First-principles data

At the DD-RSH-CAM with spin-orbit coupling level, AgLiO (space group I4/mmm) shows a calculated energy by which the lowest direct gap exceeds the band gap with the DD-RSH-CAM functional of 0.58 eV.
At the r²SCAN+rVV10 level, HgS2Ti (space group R-3m) shows a calculated density of 5.94 g/cm³, a ΔE vs. competing phases of 46 meV/atom, a cohesive energy per atom of 4.06 eV per atom and an electronic DOS g(EF) of 0.27 per eV per atom.